Simulation summary

With r2SCAN+rVV10, we obtain for one Cu atom coadsorbed with 0.25 monolayer of C on Ru(0001) (remark: the added element's arrangement is assumed) a d_min(adatom–Ru) at the saddle point of the lowest-energy hopping path of 2.43 angstrom, a transition-state height above the clean surface's topmost atom, for the lowest-barrier hop of 0.99 angstrom, a net atomic charge from Bader analysis at the saddle of the easiest hop of 0.25 e and an absolute Hirshfeld spin moment of the adatom at the saddle point of the easiest hop of 0.00 μ_B.